## Σ13(320) GB of Mo (V_Mo at the loosely packed site, S_Mo at the tightly packed site)
PET-MAD (a learned potential) results
segregation energy per defect: -1.02 eV
excess volume V_ex: 0.774 angstrom

## (20-21) ruthenium grain boundary doped with C interstitially in void 3 and substitutionally on the tightly packed Ru site
PET-MAD (a learned potential) results
segregation energy per defect: -0.0756 eV
GB energy: 0.723 J/m2
excess volume V_ex: 0.799 angstrom